| Formula | Space group | Case | Theory | Remark | Result |
|---|---|---|---|---|---|
| rock-salt TaC | Fm-3m | Ag substituting for Ta, 1 in 27 | PBEsol | - | substitution energy E$_{sub}$ 5.82 eV |
| Hf2TaNbC4 | R-3m | neutral Ta vacancy, 32-atom cell | r2SCAN+D3(BJ)-ATM+SOC | doubtful: the average over energy may be far from the value at the Fermi level itself, and can even change the other way | DOS within ~0.4 eV of E$_{F}$ 0.270 states/eV per atom |
| Mn6Co5Ge | Cmmm | (010) surface, 12.1 Å film | PBEsol | - | mean nearest-neighbour (NN) spacing 2.404 Å; slab thickness d between the centres of the outermost atoms 10.22 Å; closest atom–atom distance 2.309 Å |
| Zr3CoGe2 | Pnma | (100) surface, 10.6 Å film | OFR2 | - | DOS within ~0.2 eV of E$_{F}$ 0.721 states/eV per atom |